2D heterostructure MoSe₂/Bi₂Te₃; r2SCAN+rVV10; binding energy per unit area: 15.2 meV/Å²; separation between the two sheets: 3.57 Å; interface dipole: 0.00496 eV
2D heterostructure MgBr₂/ZrSe₂; r2SCAN+rVV10; binding energy per unit area: 10.7 meV/Å²; separation between the two sheets: 3.57 Å; interface dipole: -0.0901 eV
2D heterostructure CH/MoSe₂; r2SCAN+rVV10; binding energy per unit area: 15.3 meV/Å²; separation between the two sheets: 2.84 Å; interface dipole: -0.0953 eV
MoSeTe on PtTeS; r2SCAN+rVV10 (remark: unreliable, as it has next to no gap); binding energy per unit area: 17.4 meV/Å²; separation between the two sheets: 3.51 Å; interface dipole: -0.485 eV
2D heterostructure ZrS₃/InSe; r2SCAN+rVV10; binding energy per unit area: 13.9 meV/Å²; separation between the two sheets: 3.43 Å; interface dipole: -0.000714 eV
HfSSe on PdSe2; r2SCAN+rVV10; binding energy per unit area: 14.2 meV/Å²; separation between the two sheets: 3.30 Å; interface dipole: 0.0473 eV
2D heterostructure In2Se3-tet/HgI₂; r2SCAN+rVV10; binding energy per unit area: 9.12 meV/Å²; separation between the two sheets: 3.64 Å; interface dipole: -0.0177 eV
2D heterostructure BN/SnSe; r2SCAN+rVV10; binding energy per unit area: 16.3 meV/Å²; separation between the two sheets: 3.50 Å; interface dipole: -0.249 eV
2D heterostructure PbBi₂Te₄/BiOI; r2SCAN+rVV10; binding energy per unit area: 12.1 meV/Å²; separation between the two sheets: 3.75 Å; interface dipole: 0.0904 eV
In2Se3-tet on GeS; r2SCAN+rVV10; binding energy per unit area: 14.9 meV/Å²; separation between the two sheets: 3.36 Å; interface dipole: -0.0613 eV
2D heterostructure GaSe/SiH; r2SCAN+rVV10; binding energy per unit area: 8.12 meV/Å²; separation between the two sheets: 2.75 Å; interface dipole: 0.00734 eV
PtS2 on HfSe2; r2SCAN+rVV10; binding energy per unit area: 14.4 meV/Å²; separation between the two sheets: 3.38 Å; interface dipole: 0.0162 eV
2D heterostructure SnSe₂/MoTe₂; r2SCAN+rVV10 (remark: unreliable, as it has next to no gap); binding energy per unit area: 15.0 meV/Å²; separation between the two sheets: 3.68 Å; interface dipole: 0.201 eV
2D heterostructure WTeS/PtSTe; r2SCAN+rVV10; binding energy per unit area: 16.3 meV/Å²; separation between the two sheets: 3.66 Å; interface dipole: 0.158 eV
2D heterostructure MoS₂/PtO₂; r2SCAN+rVV10; binding energy per unit area: 18.0 meV/Å²; separation between the two sheets: 2.99 Å; interface dipole: -0.0824 eV
2D heterostructure ZrSe₂/WSe₂; r2SCAN+rVV10; binding energy per unit area: 15.5 meV/Å²; separation between the two sheets: 3.55 Å; interface dipole: 0.0950 eV
2D heterostructure CdCl₂/SbI₃; r2SCAN+rVV10; binding energy per unit area: 8.70 meV/Å²; separation between the two sheets: 3.59 Å; interface dipole: -0.0230 eV
2D heterostructure BiTeBr/MoSSe; r2SCAN+rVV10; binding energy per unit area: 12.7 meV/Å²; separation between the two sheets: 3.46 Å; interface dipole: 0.0259 eV
InOBr on MoSi2N4; r2SCAN+rVV10; binding energy per unit area: 13.8 meV/Å²; separation between the two sheets: 3.37 Å; interface dipole: 0.0435 eV
2D heterostructure MoₓW₁₋ₓS₂ (x = 0.5)/WSeS; r2SCAN+rVV10; binding energy per unit area: 17.7 meV/Å²; separation between the two sheets: 3.38 Å; interface dipole: 0.0165 eV
2D heterostructure PtTe₂/MoₓW₁₋ₓSe₂ (x = 0.75); r2SCAN+rVV10; binding energy per unit area: 15.9 meV/Å²; separation between the two sheets: 3.64 Å; interface dipole: 0.00523 eV
2D heterostructure MoO₃/BiTeI; r2SCAN+rVV10 (remark: unreliable, as it has next to no gap); binding energy per unit area: 8.32 meV/Å²; separation between the two sheets: 3.17 Å; interface dipole: 0.773 eV
2D heterostructure HgI₂/WS₂; r2SCAN+rVV10; binding energy per unit area: 11.4 meV/Å²; separation between the two sheets: 3.54 Å; interface dipole: 0.000368 eV
WS2 on GeI2; r2SCAN+rVV10; binding energy per unit area: 13.3 meV/Å²; separation between the two sheets: 3.59 Å; interface dipole: 0.0641 eV